## Mg2VO3 in Immm, temperature: 300, grain: 20
Boltzmann equation in r²SCAN+U results
mean relative phonon linewidth at 300 K (BTE, r2SCAN+U): 0.64 %
off-diagonal share of the phonon thermal conductivity at 300 K in an r2SCAN+U BTE calculation: 0.78 %

## MnIn2O4 in Fd-3m, temperature: 300, grain: 50
Boltzmann equation in r²SCAN+U results
mean relative phonon linewidth at 300 K (BTE, r2SCAN+U): 1.41 %
off-diagonal share of the phonon thermal conductivity at 300 K in an r2SCAN+U BTE calculation: 2.00 %

## calcite-type ferric borate in R$\bar{3}$c, temperature: 300
Boltzmann equation in r²SCAN+U results
mean relative phonon linewidth at 300 K (BTE, r2SCAN+U): 1.01 %
off-diagonal share of the phonon thermal conductivity at 300 K in an r2SCAN+U BTE calculation: 1.86 %

## Cu$_{3}$GeO$_{4}$ in C2/m, temperature: 300
Boltzmann equation in r²SCAN+U results
mean relative phonon linewidth at 300 K (BTE, r2SCAN+U): 1.14 %
off-diagonal share of the phonon thermal conductivity at 300 K in an r2SCAN+U BTE calculation: 0.91 %

## Hg$_{4}$Fe$_{2}$In$_{3}$Cr$_{3}$O$_{16}$ in R$\bar{3}$m, temperature: 300
Boltzmann equation in r²SCAN+U results
mean relative phonon linewidth at 300 K (BTE, r2SCAN+U): 2.12 %
off-diagonal share of the phonon thermal conductivity at 300 K in an r2SCAN+U BTE calculation: 15.65 %

## gamma-nickel(II) orthosilicate, temperature: 300
Boltzmann equation in r²SCAN+U results
mean relative phonon linewidth at 300 K (BTE, r2SCAN+U): 1.00 %
off-diagonal share of the phonon thermal conductivity at 300 K in an r2SCAN+U BTE calculation: 2.00 %

## vanadium(II) oxide in P6$_{3}$/mmc, temperature: 300
Boltzmann equation in r²SCAN+U results
mean relative phonon linewidth at 300 K (BTE, r2SCAN+U): 0.70 %
off-diagonal share of the phonon thermal conductivity at 300 K in an r2SCAN+U BTE calculation: 0.00 %

## Al$_{3}$CrO$_{6}$ in R3, temperature: 300, grain: 20
Boltzmann equation in r²SCAN+U results
mean relative phonon linewidth at 300 K (BTE, r2SCAN+U): 0.71 %
off-diagonal share of the phonon thermal conductivity at 300 K in an r2SCAN+U BTE calculation: 1.24 %

## LaCu$_{7}$O$_{12}$ in Im$\bar{3}$
Boltzmann equation in r²SCAN+U results
mean relative phonon linewidth at 300 K (BTE, r2SCAN+U): 0.86 %

## MnPdPt$_{2}$O$_{6}$ in Cmmm, temperature: 300, grain: 100
Boltzmann equation in r²SCAN+U results
mean relative phonon linewidth at 300 K (BTE, r2SCAN+U): 0.85 %
off-diagonal share of the phonon thermal conductivity at 300 K in an r2SCAN+U BTE calculation: 0.65 %

## Mo2O3 in R-3c, temperature: 300
Boltzmann equation in r²SCAN+U results
mean relative phonon linewidth at 300 K (BTE, r2SCAN+U): 0.80 %
off-diagonal share of the phonon thermal conductivity at 300 K in an r2SCAN+U BTE calculation: 0.76 %

## Zn$_{3}$MnO$_{4}$ in P$\bar{4}$3m, temperature: 300
Boltzmann equation in r²SCAN+U results
mean relative phonon linewidth at 300 K (BTE, r2SCAN+U): 0.82 %
off-diagonal share of the phonon thermal conductivity at 300 K in an r2SCAN+U BTE calculation: 1.42 %